DFT results

1. K4Cu4AlF15 (Pm, monoclinic): HSE site magnetic moment (max.) 0.82 μB, magnetisation μ0M 0.00 T, energetic preference for ferromagnetism over the lowest-lying alternative ordering -36 meV per magnetic atom
2. Na6Mn5Te8 (C2, monoclinic): r²SCAN (remark: the magnetic order is undecided) site magnetic moment (max.) 4.34 μB, magnetisation μ0M 0.10 T, energetic preference for ferromagnetism over the lowest-lying alternative ordering -201 meV per magnetic atom
3. ScZrSi2 (Amm2, orthorhombic): the RPA on formation and cohesion (on PBEsol's orbitals) (remark: from hcp Zr) random-phase-approximation (RPA) formation energy -0.87 eV atom⁻¹
4. KPd2Ge2 (I4/mmm, tetragonal): r²SCAN heat of formation -0.38 eV atom⁻¹
5. Zn4TlAs3 (R-3m, rhombohedral): r²SCAN+rVV10 mass per unit volume 6.72 g/cm3, energy relative to the most stable decomposition products 10 meV per atom, E_coh 2.45 eV atom⁻¹, DOS at the Fermi level 0.08 per eV per atom
6. cesium hexachloroselenate (Fm-3m, cubic): r²SCAN+rVV10 mass per unit volume 3.48 g/cm3, energy relative to the most stable decomposition products -120 meV per atom, E_coh 2.80 eV atom⁻¹
7. CrAs2O7 (P-1, triclinic): r²SCAN+U (remark: the magnetic order is undecided) site magnetic moment (max.) 1.72 μB, magnetisation μ0M 0.18 T, energetic preference for ferromagnetism over the lowest-lying alternative ordering -0.1 meV per magnetic atom
8. potassium periodate (P2/c, monoclinic): r²SCAN mass per unit volume 3.95 g/cm3, energy relative to the most stable decomposition products 122 meV per atom, E_coh 2.96 eV atom⁻¹ [lab value: KIO4 (tetragonal, I41/a): density = 3.618 g/cm³ (288 K)]
9. GdBiBr6 (R3, rhombohedral): r²SCAN+rVV10 heat of formation -1.45 eV atom⁻¹
10. Ba2La2MgTi3O12 (R-3m, rhombohedral): r²SCANh average volume per atom 12.3 Å3/atom
11. GaCr(BO3)2 (R-3, rhombohedral): r²SCAN+U site magnetic moment (max.) 2.48 μB, magnetisation μ0M 0.41 T, energetic preference for ferromagnetism over the lowest-lying alternative ordering 1 meV per magnetic atom
12. 2H-copper(I) aluminate (P63/mmc, hexagonal): r²SCANh computed direct band gap 3.63 eV, mass per unit volume 5.17 g/cm3, energy relative to the most stable decomposition products -34 meV per atom [lab value: CuAlO2 (delafossite, R-3m): density = 5.06 g/cm³]